DFT results

With hybrid DFT (HSE06), we obtain for Li2ZnBr2I2 (P1) (+1% uniaxial strain along [010]) a maximum distance from Br to its first-shell neighbors of 2.546 Å and an average strain perpendicular to the loading direction of -0.386 %.